First-principles data

amorphous SiO2 with 4.1 OH per nm², carrying the product of O-H* + Ru(acac)2(CO)2 → O-Ru(acac)(CO)2* + Hacac, reaction Ru(acac)(CO)2* + H2 → RuH(CO)2* + Hacac, at a gas pressure of 10 Pa, in a 1.45 nm² simulation cell by transition-state theory on ωB97M-V//r2SCAN+rVV10 (remark: not checked against measurements; one patch of a glass that a learned potential made; the precursor's own reaction is doubtful; the slab has a lower form) -> log₁₀ of the net reaction rate per surface site (s⁻¹) at 150 °C, side reactions ignored -1.2, log₁₀ of the net reaction rate per surface site (s⁻¹) at 250 °C, side reactions ignored -0.4, log₁₀ of the net reaction rate per surface site (s⁻¹) at 350 °C, side reactions ignored 0.0, log₁₀ of the net reaction rate per surface site (s⁻¹) at 450 °C, side reactions ignored 0.3